Simulation summary

Nb$_4$HfSb$_4$ in I4/m, #87; r2SCAN meta-GGA; formation energy per atom -0.37 eV/atom
Na$_3$OCl in Pm-3m, #221; r2SCAN+rVV10; formation energy per atom -1.68 eV/atom